With MACE-MPA-0 (machine-learned potential), we obtain for Ga2IrO6 in Pnnm, orthorhombic a formation energy of -1.37 eV per atom.
With PBEsol, we obtain for Sr2LaNbO6 in C2/m a formation energy of -3.13 eV per atom.
Calculations on Co7Ni5 in Pmm2 with rev-vdW-DF2 (remark: doubtful: it includes the strain energy of another functional's geometry) yield a formation energy of 0.01 eV per atom.
Calculations on TiPt in R-3m, rhombohedral with RPA@r2SCAN (remark: doubtful: it includes the strain energy of another functional's geometry) yield a formation energy of -0.56 eV per atom.
With PBEsol, we obtain for PdNiV in Pmmn, orthorhombic a formation energy of -0.25 eV per atom.
Calculations on Mg3CdS2Te2 in R3m, rhombohedral with SevenNet-0 (machine-learned potential) yield a formation energy of -0.99 eV per atom.
With PBEsol, we obtain for MnK2I6 in Fm-3m, cubic a formation energy of -0.99 eV per atom.
With r2SCAN, we obtain for ordered Ba0.2Sr0.8O in C2/m, monoclinic a formation energy of -2.96 eV per atom.
Calculations on GaAuSeTe in P-6m2, hexagonal with optB88-vdW yield a formation energy of 0.02 eV per atom.
Calculations on Pt2Ni4Fe6Mn3 in P-1, triclinic with PET-OMat-S (machine-learned potential) yield a formation energy of -0.01 eV per atom.
Calculations on Zn3La2Si in Fmmm, orthorhombic with PBEsol yield a formation energy of -0.48 eV per atom.
With LDA, we obtain for CrLaSe3 in R-3, rhombohedral (remark: doubtful: it includes the strain energy of another functional's geometry) a formation energy of -1.09 eV per atom.
With r2SCAN, we obtain for Cu2FeMnTe4 in P-42m, tetragonal a formation energy of -0.23 eV per atom.
With AM05, we obtain for RbMgInTe2 in Cmme a formation energy of -0.58 eV per atom.
With r2SCAN, we obtain for Sn4CoLa in Cmcm, orthorhombic a formation energy of -0.32 eV per atom.
Calculations on CaSO3 in P21/c with PBEsol yield a formation energy of -2.27 eV per atom. Experiment gives CaSO3 (phase not stated) a formation enthalpy of -1156 kJ/mol, or -2.396 eV/atom (298 K).
Calculations on PbPt2Si2 in P6_3/mmc, hexagonal with r2SCAN+SOC yield a formation energy of -0.42 eV per atom.
Calculations on Al4AuNi in P3m1, trigonal with LDA (remark: doubtful: it includes the strain energy of another functional's geometry) yield a formation energy of -0.23 eV per atom.
With MACE-MPA-0 (machine-learned potential), we obtain for NbBiSr2O6 in C2/m, monoclinic a formation energy of -2.59 eV per atom.
With PBEsol, we obtain for Li3Zr2Hf in I4/mmm, tetragonal a formation energy of 0.42 eV per atom.
With MS-PBEl, we obtain for CdSn4PbSe6 in P2/m, monoclinic a formation energy of -0.37 eV per atom.
Calculations on Mo2NbGe2Si4 in Fmm2, orthorhombic with HSE06 yield a formation energy of -0.39 eV per atom.
With r2SCAN, we obtain for WTa3CN2 in Imm2, orthorhombic a formation energy of -0.74 eV per atom.
With r2SCAN+rVV10, we obtain for ZrMo4STe9 in Cm, monoclinic a formation energy of -0.45 eV per atom.
With SOGGA11, we obtain for Ta4VB6 in Cmmm a formation energy of -0.72 eV per atom.
With vdW-DF, we obtain for Ir3Ti2Sc2 in R-3m, rhombohedral (remark: doubtful: it includes the strain energy of another functional's geometry) a formation energy of -0.90 eV per atom.
Calculations on Ti4S2Se5Te in P3m1, trigonal with LDA yield a formation energy of -1.18 eV per atom.
Calculations on Ti2Rh2MgZn in C2/m with MACE-MPA-0 (machine-learned potential) yield a formation energy of -0.53 eV per atom.
Calculations on Al5Ni6Si in Cmmm, orthorhombic with TM (remark: doubtful: it includes the strain energy of another functional's geometry) yield a formation energy of -0.65 eV per atom.
With LDA, we obtain for Al2Cu3AgCo2 in R3m, rhombohedral (remark: doubtful: it includes the strain energy of another functional's geometry) a formation energy of -0.07 eV per atom.
Calculations on MoPb2S4Se2 in P-3m1 with LDA (remark: doubtful: it includes the strain energy of another functional's geometry) yield a formation energy of -0.16 eV per atom.
With PET-MAD-S 1.6 (machine-learned potential), we obtain for HgAg2SiSe2Te2 in Cm, monoclinic (Cm ordering, 58% unlike pairs) a formation energy of -0.22 eV per atom.